Simulation summary

We ran r²SCAN+D3(BJ) on AlCu3Nb2 (10-10) [P63/mmc] (film thickness 12.8 Å) (remark: doubtful: it includes the strain energy of another functional's geometry) and found that its surface energy is 2.61 J/m^2.
We ran HISS on the (001) surface of Ba8Ca [I4/mmm] (9.4 Å film) (remark: doubtful: it includes the strain energy of another functional's geometry) and found that its surface energy is 0.30 J/m^2.
When SnTi2N (11-20) [P63/mmc] (film thickness 7.8 Å) is calculated with HSE (remark: doubtful: it includes the strain energy of another functional's geometry), the surface energy is 1.51 J/m^2.
When Ta2BaO6 (10-11) [P-31m] (film thickness 10.7 Å) is calculated with GAM (remark: doubtful: it includes the strain energy of another functional's geometry), the surface energy is 0.48 J/m^2.